Relaxed structures from a DFT study of the etch step *AsH + HF(g) → F (on 1 Ga) + *AsH-H (HF splitting its H-F bond; once the site has reacted with 1 HF) on bare In0.5Ga0.5As(110)

They can include metastable forms, forms that only their symmetry keeps from distorting, and reference structures, such as a clean host or a free molecule. Many lattices were held, and may come from another functional. Learned potentials proposed many of the starting structures, and made any amorphous part.

A slab (30 As, 1 F, 15 Ga, 1 H and 15 In atoms), relaxed in r2SCAN+rVV10 with the first 24 atoms held:
62
Lattice="10.1604 0 0 -0.0606 14.3474 0 0 0 22.5" pbc="T T F"
As 9.29 2.441 6
As 2.495 7.223 6.001
As 5.863 12.005 6.002
As 2.868 0.101 6.187
As 6.235 4.884 6.186
As 9.6 9.665 6.185
In 0.324 0.246 6.726
In 3.692 5.027 6.726
In 7.057 9.808 6.729
Ga 7.025 2.679 6.833
Ga 0.23 7.46 6.834
Ga 3.598 12.243 6.835
As 5.894 1.146 8.337
In 0.028 3.471 8.277
As 9.26 5.927 8.338
In 3.393 8.253 8.278
As 2.467 10.711 8.339
In 6.761 13.036 8.279
Ga 3.418 1.101 8.382
Ga 6.785 5.884 8.382
Ga -0.008 10.668 8.379
As 2.648 3.445 8.492
As 6.013 8.226 8.495
As 9.381 13.01 8.493
As 5.917 4.74 10.408
As 9.291 9.555 10.443
As 2.563 -0.001 10.456
In 6.847 2.281 10.501
As 9.466 2.264 10.527
Ga 3.434 4.689 10.485
In 0.04 7.092 10.494
As 2.668 7.052 10.539
Ga 6.805 9.481 10.483
As 6.042 11.835 10.534
In 3.417 11.883 10.488
Ga 0.012 14.246 10.502
As 2.51 3.492 12.458
As 5.892 8.315 12.481
As 9.256 13.109 12.509
As 6.099 1.022 12.64
Ga 0.032 3.405 12.609
In 6.831 5.878 12.588
Ga 3.426 8.255 12.581
As 2.637 10.595 12.64
Ga 6.776 13.027 12.595
In 3.479 1.04 12.737
As 9.447 5.786 12.654
In 0.007 10.655 12.698
Ga 0.287 7.421 14.149
In 3.427 5.096 14.249
In 7.011 9.853 14.245
Ga 3.712 12.165 14.159
In 0.33 0.247 14.3
Ga 7.16 2.145 14.559
As 5.933 4.394 14.596
As 9.537 2.606 14.828
As 2.635 7.467 14.815
As 6.048 12.187 14.811
As 9.477 9.464 14.979
As 2.736 14.208 15.014
H 6.441 5.221 15.756
F 6.538 1.346 16.031

A slab (30 As, 2 F, 15 Ga, 2 H and 15 In atoms), relaxed in r2SCAN+rVV10 with the first 24 atoms held:
64
Lattice="10.1604 0 0 -0.0606 14.3474 0 0 0 25" pbc="T T F"
As 9.29 2.441 6
As 2.495 7.223 6.001
As 5.863 12.005 6.002
As 2.868 0.101 6.187
As 6.235 4.884 6.186
As 9.6 9.665 6.185
In 0.324 0.246 6.726
In 3.692 5.027 6.726
In 7.057 9.808 6.729
Ga 7.025 2.679 6.833
Ga 0.23 7.46 6.834
Ga 3.598 12.243 6.835
As 5.894 1.146 8.337
In 0.028 3.471 8.277
As 9.26 5.927 8.338
In 3.393 8.253 8.278
As 2.467 10.711 8.339
In 6.761 13.036 8.279
Ga 3.418 1.101 8.382
Ga 6.785 5.884 8.382
Ga -0.008 10.668 8.379
As 2.648 3.445 8.492
As 6.013 8.226 8.495
As 9.381 13.01 8.493
As 5.924 4.753 10.411
As 9.285 9.539 10.424
As 2.482 14.34 10.447
In 6.833 2.303 10.518
As 9.466 2.263 10.542
Ga 3.448 4.665 10.493
As 2.681 7.025 10.52
In 0.058 7.083 10.488
Ga 6.795 9.504 10.479
In 3.421 11.889 10.476
Ga 0.006 14.246 10.489
As 6.046 11.882 10.561
As 5.903 8.302 12.437
Ga 0.176 3.478 12.518
As 2.624 3.518 12.517
As 9.243 13.068 12.472
In 6.821 5.85 12.624
As 9.45 5.781 12.631
Ga 3.436 8.206 12.566
As 2.633 10.532 12.573
In 3.442 0.997 12.742
As 6.068 1.058 12.682
In 0.003 10.611 12.679
Ga 6.769 13.025 12.681
Ga 0.319 7.395 14.119
Ga 3.728 12.014 14.125
In 0.483 0.026 14.244
In 7.043 9.775 14.227
In 3.66 5.112 14.322
As 9.64 2.39 14.626
Ga 5.945 2.631 14.554
As 2.639 7.446 14.789
As 6.044 12.089 14.836
As 6.17 4.957 14.988
As 9.499 9.429 14.969
As 2.818 14.041 15.026
F 4.322 2.335 15.323
H 0.581 2.936 15.512
H 8.012 1.972 15.66
F 7.078 1.733 16.008

A slab (30 As, 2 F, 15 Ga, 2 H and 15 In atoms), relaxed in r2SCAN+rVV10 with the first 24 atoms held:
64
Lattice="10.1604 0 0 -0.0606 14.3474 0 0 0 25" pbc="T T F"
As 9.29 2.441 6
As 2.495 7.223 6.001
As 5.863 12.005 6.002
As 2.868 0.101 6.187
As 6.235 4.884 6.186
As 9.6 9.665 6.185
In 0.324 0.246 6.726
In 3.692 5.027 6.726
In 7.057 9.808 6.729
Ga 7.025 2.679 6.833
Ga 0.23 7.46 6.834
Ga 3.598 12.243 6.835
As 5.894 1.146 8.337
In 0.028 3.471 8.277
As 9.26 5.927 8.338
In 3.393 8.253 8.278
As 2.467 10.711 8.339
In 6.761 13.036 8.279
Ga 3.418 1.101 8.382
Ga 6.785 5.884 8.382
Ga -0.008 10.668 8.379
As 2.648 3.445 8.492
As 6.013 8.226 8.495
As 9.381 13.01 8.493
As 5.931 4.747 10.402
As 9.282 9.539 10.417
As 2.486 14.312 10.437
In 6.801 2.282 10.545
As 9.445 2.263 10.539
Ga 3.459 4.687 10.468
As 2.692 7.04 10.529
In 0.073 7.094 10.472
Ga 6.788 9.496 10.489
In 3.43 11.857 10.491
Ga 0.019 14.254 10.489
As 6.056 11.88 10.57
Ga 0.213 3.592 12.405
As 5.912 8.276 12.447
As 2.646 3.535 12.47
As 9.226 13.049 12.459
In 6.804 5.808 12.639
As 9.439 5.83 12.624
Ga 3.446 8.168 12.617
As 2.651 10.514 12.61
In 3.44 1.012 12.701
As 6.056 1.079 12.733
In 0.015 10.586 12.671
Ga 6.739 13.053 12.696
Ga 0.373 7.379 14.141
Ga 3.778 12.001 14.143
In 7.069 9.748 14.226
In 0.474 14.157 14.284
In 3.742 4.968 14.39
As 9.929 2.345 14.529
Ga 5.956 2.551 14.757
As 2.682 7.339 14.823
As 6.086 12.066 14.855
As 6.264 4.926 15.012
As 9.532 9.418 14.967
As 2.887 14.06 15.031
H 8.586 2.491 15.188
F 4.113 2.633 15.193
H 0.633 3 15.575
F 6.755 1.555 16.014

A slab (30 As, 2 F, 15 Ga, 2 H and 15 In atoms), relaxed in r2SCAN+rVV10 with the first 24 atoms held:
64
Lattice="10.1604 0 0 -0.0606 14.3474 0 0 0 25" pbc="T T F"
As 9.29 2.441 6
As 2.495 7.223 6.001
As 5.863 12.005 6.002
As 2.868 0.101 6.187
As 6.235 4.884 6.186
As 9.6 9.665 6.185
In 0.324 0.246 6.726
In 3.692 5.027 6.726
In 7.057 9.808 6.729
Ga 7.025 2.679 6.833
Ga 0.23 7.46 6.834
Ga 3.598 12.243 6.835
As 5.894 1.146 8.337
In 0.028 3.471 8.277
As 9.26 5.927 8.338
In 3.393 8.253 8.278
As 2.467 10.711 8.339
In 6.761 13.036 8.279
Ga 3.418 1.101 8.382
Ga 6.785 5.884 8.382
Ga -0.008 10.668 8.379
As 2.648 3.445 8.492
As 6.013 8.226 8.495
As 9.381 13.01 8.493
As 5.921 4.757 10.416
As 9.294 9.534 10.423
As 2.497 14.314 10.441
In 6.841 2.306 10.492
As 9.471 2.261 10.53
Ga 3.435 4.668 10.512
As 2.699 7.043 10.542
In 0.08 7.08 10.482
Ga 6.803 9.495 10.482
In 3.425 11.853 10.498
As 6.051 11.863 10.548
Ga 0.021 14.247 10.487
Ga 0.118 3.492 12.523
As 2.58 3.521 12.547
As 5.906 8.318 12.453
As 9.251 13.061 12.464
As 6.062 1.057 12.634
As 9.454 5.805 12.633
In 6.825 5.872 12.619
Ga 3.443 8.192 12.629
As 2.652 10.55 12.645
Ga 6.769 13.045 12.634
In 3.443 1.039 12.694
In 0.021 10.602 12.675
Ga 0.367 7.377 14.148
In 7.055 9.799 14.236
Ga 3.729 12.105 14.164
In 0.418 0.025 14.287
In 3.71 4.941 14.447
As 9.247 2.296 14.485
Ga 6.698 2.574 14.465
As 2.69 7.341 14.83
As 6.065 12.138 14.822
As 6.257 4.893 14.943
As 9.524 9.429 14.966
As 2.801 14.179 15.025
H 9.84 3.073 15.641
F 5.671 1.85 15.877
H 4.453 2.556 16.003
F 3.604 3.09 16.001
